formula; space group; system; theory; surface energy γ [J/m2]
Mn2GaGe(011); P21, no. 4; -; r2SCAN; 1.12
InSnBr3; R3c; (12-32) surface; r2SCAN+rVV10; 0.17